When a Zn atom (bonded to 3 O; 3.17 Å from the defect) at an O vacancy holding one H (charge +1; as H on metal; the missing O was bonded to 2 Ga and 1 Zn; nearest metals Ga at 1.8 Å, Zn at 2.3 Å, Ga at 2.3 Å, Zn at 3.1 Å and Ga at 3.1 Å) in amorphous In-Ga-Zn oxide (In:Ga:Zn = 1:3:6) is calculated with r2SCAN (remark: such values missed their lab check; a learned potential made the glass), the quadrupole coupling C_Q of ⁶⁷Zn is 54.0 MHz and the field-gradient asymmetry η is 0.59.
When a Zn atom (bonded to 4 O at 1.96 to 2.10 Å) in a-InGaZnO (In:Ga:Zn = 5:1:6) (quenched structure 4, no defects) is calculated with HSE06 on r2SCAN geometries (remark: such values missed their lab check; a learned potential made the glass), the quadrupole coupling C_Q of ⁶⁷Zn is 17.2 MHz.
When a Zn atom (bonded to 4 O; to 5 O without the defect; 2.75 Å from the defect) at an O vacancy holding one H (charge +1; as H on metal; the missing O was bonded to 2 In, 1 Ga and 1 Zn; nearest metals Ga at 2.0 Å, In at 2.0 Å, In at 2.5 Å, Zn at 2.8 Å and Zn at 3.5 Å) in amorphous InGaZnO4 of low density (4.75 g/cm³) is calculated with r2SCAN (remark: such values missed their lab check; a learned potential made the glass), the quadrupole coupling C_Q of ⁶⁷Zn is -44.4 MHz and the field-gradient asymmetry η is 0.86.
When a Zn atom (bonded to 5 O; 3.93 Å from the defect) at an O vacancy (charge +2; the missing O was bonded to 1 In and 3 Zn; nearest metals Zn at 1.9 Å, In at 2.1 Å, Zn at 2.2 Å, Zn at 3.1 Å and Zn at 3.2 Å) in amorphous indium-zinc oxide (1:1 In:Zn) is calculated with r2SCAN (remark: such values missed their lab check; a learned potential made the glass), the quadrupole coupling C_Q of ⁶⁷Zn is 21.2 MHz and the field-gradient asymmetry η is 0.55.
When a Zn atom (bonded to 4 O at 1.89 to 2.19 Å) in amorphous indium-zinc oxide (1:3 In:Zn) (quenched structure 2, no defects) is calculated with LAK on r2SCAN geometries (remark: such values missed their lab check; a learned potential made the glass), the quadrupole coupling C_Q of ⁶⁷Zn is 29.1 MHz.
We ran LAK on r2SCAN geometries on a Zn atom (bonded to 4 O; to 5 O without the defect; 3.86 Å from the defect) at interstitial H (charge -1; as H on metal; nearest metals Ga at 1.5 Å, Ga at 1.9 Å, Ga at 3.1 Å, Ga at 3.6 Å and In at 3.8 Å) in amorphous In-Ga-Zn oxide (In:Ga:Zn = 2:3:1) (remark: such values missed their lab check; a learned potential made the glass; usually not the lowest form at this charge; includes a lasting rearrangement of the glass) and found that its quadrupole coupling C_Q of ⁶⁷Zn is -26.1 MHz.
When a Zn atom (bonded to 4 O; 3.86 Å from the defect) at an O vacancy holding two H (charge +2; as one H on metal and a hydroxyl; the missing O was bonded to 2 In and 2 Zn; nearest metals Zn at 1.9 Å, In at 2.0 Å, In at 2.3 Å, Zn at 3.0 Å and Zn at 3.5 Å) in amorphous indium-zinc oxide (1:2 In:Zn) is calculated with HSE06 on r2SCAN geometries (remark: such values missed their lab check; a learned potential made the glass), the quadrupole coupling C_Q of ⁶⁷Zn is 18.5 MHz.
When a Zn atom (bonded to 4 O; 3.05 Å from the defect) at interstitial H (charge -1; as H on metal; nearest metals In at 1.8 Å, Zn at 2.3 Å, In at 2.8 Å, Zn at 3.0 Å and Zn at 3.1 Å) in a-InGaZnO (In:Ga:Zn = 4:2:3) is calculated with LAK on r2SCAN geometries (remark: such values missed their lab check; a learned potential made the glass; usually not the lowest form at this charge), the quadrupole coupling C_Q of ⁶⁷Zn is 30.2 MHz.
When a Zn atom (bonded to 4 O; 3.33 Å from the defect) at an O vacancy (charge 0; the missing O was bonded to 2 In and 2 Zn; nearest metals In at 1.7 Å, Zn at 2.2 Å, In at 2.4 Å, Zn at 2.6 Å and Zn at 3.3 Å) in amorphous In-Zn oxide (In:Zn = 2:1) is calculated with HSE06 on r2SCAN geometries (remark: such values missed their lab check; a learned potential made the glass), the quadrupole coupling C_Q of ⁶⁷Zn is 22.0 MHz.
We ran r2SCAN on a Zn atom (bonded to 4 O; 2.82 Å from the defect) at an O vacancy (charge 0; the missing O was bonded to 4 Zn; nearest metals Zn at 1.7 Å, Zn at 1.9 Å, Zn at 2.1 Å, Zn at 2.8 Å and Zn at 2.9 Å) in amorphous indium-zinc oxide (1:5 In:Zn) (remark: such values missed their lab check; a learned potential made the glass; it may ionize in a larger cell) and found that its quadrupole coupling C_Q of ⁶⁷Zn is 32.0 MHz and its field-gradient asymmetry η is 0.47.
When a Zn atom (bonded to 4 O; 3.75 Å from the defect) at an O vacancy holding one H (charge +1; as H on metal; the missing O was bonded to 2 Ga and 2 Zn; nearest metals Ga at 1.8 Å, Zn at 2.0 Å, Ga at 2.5 Å, Zn at 2.7 Å and Zn at 2.9 Å) in amorphous gallium-zinc oxide (1:1 Ga:Zn) is calculated with LAK on r2SCAN geometries (remark: such values missed their lab check; a learned potential made the glass), the quadrupole coupling C_Q of ⁶⁷Zn is -21.1 MHz.
We ran r2SCAN on a Zn atom (bonded to 5 O; 3.51 Å from the defect) at an O vacancy holding one H (charge -1; as H on metal; the missing O was bonded to 3 In and 1 Zn; nearest metals Zn at 1.9 Å, In at 2.2 Å, In at 2.2 Å, In at 2.8 Å and Zn at 3.5 Å) in a-InGaZnO (In:Ga:Zn = 2:1:1) (remark: such values missed their lab check; a learned potential made the glass; it may ionize in a larger cell; metals trap two of the electrons, and in HSE06 such forms are almost never as stable as charge +1) and found that its quadrupole coupling C_Q of ⁶⁷Zn is -12.2 MHz and its field-gradient asymmetry η is 0.45.
When a Zn atom (bonded to 4 O; 3.55 Å from the defect) at an O vacancy holding one H (charge +1; as H on metal; the missing O was bonded to 4 Zn; nearest metals Zn at 2.0 Å, Zn at 2.0 Å, Zn at 2.0 Å, Zn at 3.0 Å and Zn at 3.4 Å) in amorphous In-Ga-Zn oxide (In:Ga:Zn = 1:1:4) is calculated with r2SCAN (remark: such values missed their lab check; a learned potential made the glass), the quadrupole coupling C_Q of ⁶⁷Zn is 24.0 MHz and the field-gradient asymmetry η is 0.02.
We ran r2SCAN with semicore states on a Zn atom (bonded to 4 O at 1.93 to 2.09 Å) in amorphous In-Ga-Zn oxide (In:Ga:Zn = 1:3:2) (defect-free, quenched sample 1) (remark: such values missed their lab check; a learned potential made the glass; the sign means little, as η is near 1) and found that its quadrupole coupling C_Q of ⁶⁷Zn is 19.6 MHz.
When a Zn atom (with a share of the trapped electrons; neighbours O at 1.96, 2.02 and 2.09 Å; nearest metal Zn at 2.55 Å; 1.59 Å from the defect) at an O vacancy (charge 0; the missing O was bonded to 1 Ga and 3 Zn; nearest metals Zn at 1.5 Å, Zn at 1.6 Å, Zn at 1.6 Å, Ga at 2.7 Å and In at 3.5 Å) in amorphous In-Ga-Zn oxide (In:Ga:Zn = 1:2:1) is calculated with LAK on r2SCAN geometries (remark: such values missed their lab check; a learned potential made the glass), the quadrupole coupling C_Q of ⁶⁷Zn is 19.8 MHz and the field-gradient asymmetry η is 0.33.
We ran HSE06 on r2SCAN geometries on a Zn atom (bonded to 4 O; 3.11 Å from the defect) at interstitial H (charge -1; as a hydroxyl; nearest metals Ga at 2.5 Å, In at 2.7 Å, Ga at 2.8 Å, In at 3.0 Å and Zn at 3.1 Å) in a-InGaZnO (In:Ga:Zn = 1:1:2) (remark: such values missed their lab check; a learned potential made the glass; the structure isn't a minimum in HSE06; metals trap two of the electrons, and in HSE06 such forms are almost never as stable as charge +1; includes a lasting rearrangement of the glass) and found that its quadrupole coupling C_Q of ⁶⁷Zn is -14.1 MHz.
When a Zn atom (bonded to 4 O at 1.93 to 2.00 Å) in amorphous In-Ga-Zn oxide (In:Ga:Zn = 3:1:2) (defect-free, quenched sample 5) is calculated with LAK on r2SCAN geometries (remark: such values missed their lab check; a learned potential made the glass), the quadrupole coupling C_Q of ⁶⁷Zn is 16.1 MHz.
We ran HSE06 on r2SCAN geometries on a Zn atom (bonded to 4 O; 3.97 Å from the defect) (the lower in coupling of 2 such) at an O vacancy holding one H (charge -1; as H on metal; the missing O was bonded to 2 Ga and 1 Zn; nearest metals Ga at 1.6 Å, Ga at 1.7 Å, Zn at 2.1 Å, Zn at 2.6 Å and Zn at 3.5 Å) in amorphous gallium-zinc oxide (1:2 Ga:Zn) (remark: such values missed their lab check; a learned potential made the glass; metals trap two of the electrons, and in HSE06 such forms are almost never as stable as charge +1) and found that its quadrupole coupling C_Q of ⁶⁷Zn is 24.0 MHz.
We ran HSE06 on r2SCAN geometries on a Zn atom (bonded to 5 O; 3.95 Å from the defect) at an O vacancy (charge +2; the missing O was bonded to 4 In; nearest metals In at 2.4 Å, In at 2.6 Å, In at 2.6 Å, In at 2.7 Å and Ga at 3.8 Å) in amorphous In-Ga-Zn oxide (In:Ga:Zn = 3:2:1) (remark: such values missed their lab check; a learned potential made the glass) and found that its quadrupole coupling C_Q of ⁶⁷Zn is 18.9 MHz.
We ran LAK on r2SCAN geometries on a Zn atom (bonded to 4 O; 3.27 Å from the defect) at interstitial H (charge -1; as H on metal; nearest metals Zn at 1.6 Å, Zn at 1.7 Å, Ga at 2.8 Å, Zn at 3.3 Å and Ga at 3.3 Å) in a-InGaZnO (In:Ga:Zn = 2:1:2) (remark: such values missed their lab check; a learned potential made the glass; usually not the lowest form at this charge) and found that its quadrupole coupling C_Q of ⁶⁷Zn is 26.0 MHz.
When a Zn atom (bonded to 4 O; to 3 O without the defect; 2.75 Å from the defect) at an O vacancy (charge +2; the missing O was bonded to 4 Zn; nearest metals Zn at 1.9 Å, Zn at 2.4 Å, Zn at 2.7 Å, Zn at 2.8 Å and Ga at 3.1 Å) in amorphous gallium-zinc oxide (1:5 Ga:Zn) is calculated with LAK on r2SCAN geometries (remark: such values missed their lab check; a learned potential made the glass; includes a lasting rearrangement of the glass), the quadrupole coupling C_Q of ⁶⁷Zn is 35.4 MHz.
We ran HSE06 on r2SCAN geometries on a Zn atom (bonded to 4 O; 3.50 Å from the defect) at interstitial H (charge +1; as a hydroxyl; nearest metals Ga at 2.5 Å, Zn at 2.6 Å, Ga at 2.8 Å, Ga at 3.4 Å and Zn at 3.5 Å) in amorphous gallium-zinc oxide (5:1 Ga:Zn) (remark: such values missed their lab check; a learned potential made the glass; includes a lasting rearrangement of the glass) and found that its quadrupole coupling C_Q of ⁶⁷Zn is 22.8 MHz.